DFT results

Formula & System & Theory & Re-Cl distance (bond that the reaction breaks) [Å] & Re-Cl Mayer bond order (bond that the reaction breaks) & Si-H distance (bond that the reaction breaks) [Å] & Si-H Mayer bond order (bond that the reaction breaks) & Re-H distance (bond that the reaction forms) [Å] & Re-H Mayer bond order (bond that the reaction forms) \\
\hline
product-side complex on the gas-phase ligand-exchange pathway from ReCl$_{5}$ + SiH(CH$_{3}$)$_{3}$ to ReHCl$_{4}$ + SiCl(CH$_{3}$)$_{3}$ & triplet & ωB97X-V & 2.72 & 0.37 & 3.75 & 0.00 & 1.63 & 0.92 \\